formula, space group, system, theory, remark, result
Hf2Sb, I4/mmm, "(001) surface, 14.2 Å film", HLE17, -, density of states within about 0.2 eV of the Fermi energy 1.219 states/eV per atom
Ag-Cu-In compound Ag2CuIn4, C2/m, "(110) surface, 8.1 Å film", HSE12s, -, computed band-gap energy 0.00 eV
titanium silver sulfide (Ti3AgS6), R-3, "(11-20) surface, 8.8 Å film", HSE06, doubtful: it includes the strain energy of another functional's geometry, surface energy 0.44 J/m²
Sr4Li4Cu3AgO8, Pm, -, HSE06, -, E_form -1.74 eV/atom
ruthenium bismuth oxide (RuBiO4), P2_1/c, -, PBEsol, -, shortest interatomic distance 1.898 angstrom
ordered In0.75Al0.25As, R-3m, "neutral missing As atom (next to 3 Al and 3 In), 32-atom cell, from the pure elements", r2SCAN, -, formation energy E_f 0.42 eV
barium aluminum oxide (BaAl4O7), C2/c, "Zn-for-Al substitution (site 2 of 2), 1 in 8", r2SCAN+D3(BJ)-ATM, -, total magnetization of the cell 1 μB; largest local magnetic moment (spin contribution) 0.216 μB
PtI2Br, C2/c, -, r2SCAN, -, V/N 33.3 A^3/atom
potassium sodium iron oxide (K2NaFeO3), Cmme, -, optB88-vdW, -, computed widest band gap in the vicinity of the Fermi level 1.599 eV; computed HOMO-LUMO energy gap ΔEHL 1.599 eV
Al2Ga3P2As3, Cm, -, mBEEF, doubtful: it includes the strain energy of another functional's geometry, mixing enthalpy with respect to Imm2 Al5P2As3 and Imm2 Ga5P2As3 0.517 meV per atom
ordered MgTe0.5S2.5, C2/c, -, rMGGAC, -, density of states within about 0.4 eV of the Fermi energy 0.127 states/eV per atom
C49 ZrSi2, -, -, PBEsol, -, density of states within about 0.2 eV of the Fermi energy 0.230 states/eV per atom